[r²SCAN] a Ge dangling bond (backed by two Si and one Ge) with B in place of the Ge near the interface of SiO2 on relaxed Si0.5Ge0.5(001), 0.9 Å into the Si0.5Ge0.5 from interface 1 (remark: one site in one model; the same calculation in HSE06 missed its lab check): (0/-1) charge transition level above the VBM of Si0.5Ge0.5 = 0.24 eV